CH3O adlayer on Al-terminated Ni2Al3(10-11), in-plane cell area 1.21 nm² by rev-vdW-DF2 => work function (0.8 per nm²) 3.59 eV, mean Bader charge per adsorbate (0.8 per nm²) -0.94 e, work function (2.5 per nm²) 3.14 eV, mean Bader charge per adsorbate (2.5 per nm²) -0.95 e, work function (4.1 per nm²) 2.83 eV, mean Bader charge per adsorbate (4.1 per nm²) -0.96 e
(2×1) O/W(110) surface (1/2 ML O in 3-fold hollows) with an additional 7.1 adsorbed Cl per nm², surface area of 1.13 nm² per cell by r2SCAN+rVV10 (remark: a rebuilt layer, which a real surface needn't reach; this method missed its lab check on level shifts) => work function 4.82 eV, change in work function from the unmodified surface -0.31 eV